* yttrium niobate (YNbO4) (P2/c): r2SCAN meta-GGA (remark: doubtful: it includes the strain energy of another functional's geometry) energy of formation -3.52 eV/atom
* MgLa6Al (P4/mmm): DFT (PBE) density of states within about 0.2 eV of the Fermi level 1.246 states/eV per atom
* BaCaHf2O6 (Pm): SevenNet-l3i5 (machine-learned potential) volume 14.5 Å³/atom
* clinoenstatite (magnesium metasilicate) (P21/c), under +3.38% shear between [010] and [001]: rigid-ion Morse (force field) energy relative to the unstrained cell 2.632 meV/atom, shear stress 2.321 GPa